DFT results

When the reaction Hf(NMe2)4 → C8H23HfN4* + H* (by C-H scission, on the surface's metal atoms; Hf(NMe2)4 = tetrakis(dimethylamido)hafnium) at a full inhibitor layer of butanethiol (bound by BuSH → C4H9S* + ½ H2; 5.3 per nm²) on W(110), with half a layer of O in threefold hollows (2×1) (1.70 nm² cell) is calculated with rev-vdW-DF2//r2SCAN+rVV10 (remark: not checked against measurements; from a constrained structure, not a true saddle), the energy of the transition state with respect to the separated reactants is 3.51 eV, the transition-state energy relative to the adsorbed state is 4.02 eV and the shift of the transition-state energy by the inhibitor, inhibited less uninhibited surface, each at its best site is 5.41 eV.

We ran r2SCAN+rVV10 on the reaction [C6H6N]* + Ru(EtCp)2 → EtCp* + [C6H6N]Ru(EtCp) (Ru(EtCp)2 = bis(ethylcyclopentadienyl)ruthenium) at a full inhibitor layer of aniline (bound by aniline → C6H6N* + ½ H2; 5.4 per nm²), less one molecule per cell, on clean Cu(111) (1.48 nm² supercell) (remark: not checked against measurements; a surface atom is drawn up, over an unknown barrier) and found that its overall energy change of reaction from isolated reactants to isolated products is 3.97 eV.

We ran HSE06-D3(BJ)//r2SCAN+rVV10 on MoO2Cl2 adsorbed on a full inhibitor layer of aniline (bound by aniline → C6H6N* + H*; 1.7 per nm²), less one molecule per cell, on pristine amorphous HfO₂ (1.19 nm² supercell) (remark: not checked against measurements; one patch of a glass that a learned potential made; the reference layer relaxed to a lower form) and found that its molecular E_ads, negative for exothermic adsorption is -2.62 eV.

When the reaction O-[C5H13O2Si]* + MoCl5 → O-MoCl4* + [C5H13O2Si]Cl* at a full inhibitor layer of trimethoxy(propyl)silane (bound by Si(nPr)(OMe)3 + H* → SiC5H13O2* + CH4O; 2.3 per nm²), less one molecule per cell, on hydroxylated m-ZrO₂(-111) surface (4.5 bridging OH/nm²) (1.33 nm² supercell) is calculated with HSE06-D3(BJ)//r2SCAN+rVV10 (remark: not checked against measurements; an unconfirmed saddle; other bonds change too), the energy of the transition state with respect to the separated reactants is -1.03 eV and the transition-state energy relative to the adsorbed state is 0.86 eV.

When the reaction C3H9Si* → CH3* + C2H6Si* at a full inhibitor layer of chlorotrimethylsilane (bound by SiMe3Cl → SiC3H9* + Cl*; 2.0 per nm²) on clean Mo(110) (1.54 nm² supercell) is calculated with transition-state theory on r2SCAN+rVV10 (remark: this method missed its lab check on layers' densities and losses; with estimated vibrations), the Ea(forward, 250 °C) in the Arrhenius rate law is 0.42 eV, the forward Arrhenius parameter lg(A/s⁻¹) at 250 °C is 13.1, the log10 of the first-order rate constant of the forward reaction in s⁻¹ at 250 °C is 9.1 and the lg(rf / s⁻¹) per site, reverse reaction excluded, T = 250 °C is 9.1.

When the reaction O-H* + MoCl5 → O-MoCl4* + HCl at a full inhibitor layer of acetic acid (bound by AcOH + OH* → C2H3O2* + H2O; 3.4 per nm²), less one molecule per cell, on amorphous WO₃ surface bearing 4.1 OH groups per square nanometer, a model of the native oxide on W metal (1.46 nm² supercell) is calculated with optB88-vdW//r2SCAN+rVV10 (remark: not checked against measurements; an unconfirmed saddle; may be too low, as electrons probably enter the slab's coarsely sampled conduction band; one patch of a glass that a learned potential made), the energy of the transition state with respect to the separated reactants is 0.16 eV, the transition-state energy relative to the adsorbed state is 1.31 eV and the shift of the transition-state energy by the inhibitor, inhibited less uninhibited surface, each at its best site is 0.54 eV.

We ran r2SCAN+rVV10 on the reaction N-H* + MoCl5 → N-MoCl4* + HCl at a full inhibitor layer of butyltrihydroxysilane (bound by Si(nBu)(OH)3 + NH2* → SiC4H11O3* + NH3; 3.4 per nm²) on NH₂/NH-terminated amorphous Si₃N₄ (4.3 NH₂/nm², 4.3 NH/nm²) (1.16 nm² supercell) (remark: not checked against measurements; a higher saddle may lie on the way; from a constrained structure, not a true saddle; its edge-sharing tetrahedra may be unusually reactive; one patch of a glass that a learned potential made; the slab has a lower form) and found that its energy of the transition state with respect to the separated reactants is 2.16 eV and its shift of the transition-state energy by the inhibitor, inhibited less uninhibited surface, each at its best site is 3.15 eV.

We ran transition-state theory on r2SCAN+rVV10 on the reaction Hf(NMe2)4 → C8H23HfN4* + H* (by C-H scission; Hf(NMe2)4 = tetrakis(dimethylamido)hafnium) on Ru(0001) surface with a full monolayer of hydrogen adsorbed at fcc sites (at a gas pressure of 10 Pa, in a 1.01 nm² simulation cell) (remark: this method missed its lab check on sticking probabilities; another reaction may be faster; assumes that the H is carried off; from a constrained structure, not a true saddle; with estimated vibrations) and found that its common logarithm of the net per-site reaction rate in s⁻¹ at 150 °C, competition from other reactions ignored is -2.6, its common logarithm of the net per-site reaction rate in s⁻¹ at 250 °C, competition from other reactions ignored is -2.6, its common logarithm of the net per-site reaction rate in s⁻¹ at 350 °C, competition from other reactions ignored is -2.6 and its common logarithm of the net per-site reaction rate in s⁻¹ at 450 °C, competition from other reactions ignored is -2.6.

When the reaction Ru(tmm)(CO)3 → Ru(tmm)(CO)2* + CO (Ru(tmm)(CO)3 = tricarbonyl(trimethylenemethane)ruthenium) on SiO₂(101) (α-cristobalite, 4.9 single SiOH/nm²) (1.63 nm² supercell) is calculated with optB88-vdW//r2SCAN+rVV10 (remark: not checked against measurements), the final-state energy with products adsorbed, relative to reactants at infinite separation is 0.67 eV, the overall energy change of reaction from isolated reactants to isolated products is 0.75 eV and the by-product desorption energy is 0.09 eV.

We ran transition-state theory on rev-vdW-DF2//r2SCAN+rVV10 on the reaction MoCl5 → MoCl4* + Cl* at a full inhibitor layer of CF3C2H4SH (bound by CF3C2H4SH → C3H4SF3* + ½ H2; 5.6 per nm²), less one molecule per cell, on bare TiN(100) (1.78 nm² cell, gas at 10 Pa) (remark: not checked against measurements; its electronic state is in doubt; with estimated vibrations) and found that its Arrhenius activation energy referenced to the adsorbed state at 400 °C is 1.58 eV, its log10 of the surface reaction rate constant relative to the adsorbed state, k in s⁻¹, T = 400 °C is -1.0 and its lg(rf / s⁻¹) per site, reverse reaction excluded, T = 400 °C is -11.8.

When the reaction O-H* + MoO2Cl2 → O-MoO2Cl* + HCl at a full inhibitor layer of butylsilane (bound by SiH3(nBu) + H* → SiC4H11* + H2; 2.7 per nm²) on amorphous Al₂O₃ with 7.2 OH/nm² (at a gas pressure of 10 Pa, in a 1.11 nm² simulation cell) is calculated with transition-state theory on ωB97M-V//r2SCAN+rVV10 (remark: not checked against measurements; one patch of a glass that a learned potential made; the slab has a lower form; with estimated vibrations), the common logarithm of the net per-site reaction rate in s⁻¹ at 250 °C, competition from other reactions ignored is 2.8, the common logarithm of the net per-site reaction rate in s⁻¹ at 400 °C, competition from other reactions ignored is 1.9 and the common logarithm of the net per-site reaction rate in s⁻¹ at 550 °C, competition from other reactions ignored is 1.4.

When the reaction C4H7O* → C3H7* + CO* at a full inhibitor layer of butanal (bound by butanal → C4H7O* + ½ H2; 6.1 per nm²) on bare Co(0001) (1.47 nm² cell) is calculated with r2SCAN+rVV10, the C-C separation in the transition state, bond broken in the reaction is 2.11 Å, the lower limit of the transition-state imaginary frequency is 278 1/cm and the zero-point energy change from the reactant state to the transition state is -0.08 eV.